r2SCAN run on Hf-Mo-Zn compound Hf2MoZn in P4/mmm finished: DOS(E_F) = 0.81 per eV per atom
r²SCAN+rVV10 run on Pd-Pt-Bi compound PdPtBi4 in P2_1/c finished: interband ε_2 at 0.5 eV = 77, interband ε_2 at 0.75 eV = 55, interband ε_2 at 1 eV = 62, interband ε_2 at 1.25 eV = 52, interband ε_2 at 1.5 eV = 41, interband ε_2 at 2 eV = 32
r2SCAN run on Y-Rh-Zn compound YRh4Zn3 in P4/mmm finished: B_0 = 161 GPa
r²SCAN+rVV10 run on sodium plutonium zirconium telluride Na2PuZr2Te6 in C2/m finished: formation enthalpy = -1.17 eV/atom
r2SCAN run on MgCuSi2As4 in I-4 finished: electron occupation of the 3d subshell per copper atom = 9.7, centroid of the occupied Cu 3d PDOS (E_F = 0) = -2.50 eV, electron occupation of the 3p subshell per silicon atom = 2.4, electron occupation of the 4s subshell per arsenic atom = 1.6, centroid of the occupied As 4s PDOS (E_F = 0) = -10.79 eV, electron occupation of the 4p subshell per arsenic atom = 3.9
r²SCAN shifted to the HSE06 gap run on LaYTeO6 in P-31c finished: RI (long-wavelength limit) = 1.86, optical dielectric constant = 3.47, n(589 nm) = 1.89, double refraction at long wavelengths = 0.059, double refraction for 589 nm light = 0.062, Abbe number = 44
r²SCAN+rVV10 run on Sr3Sc2O5Br2 in I4/mmm finished: ratio of bulk modulus to shear modulus = 1.50, longitudinal speed of sound = 5.10 km s⁻¹, shear sound velocity = 3.03 km s⁻¹, average sound speed v_avg = 3.35 km s⁻¹, Debye temp. = 385 K, κ_min = 0.92 W/(m K)
r²SCAN shifted to the HSE06 gap run on LiBePO4 in I-4 finished: refractive index at 589 nm (E ⊥ c) = 1.58, refractive index at 589 nm for light polarized along c = 1.59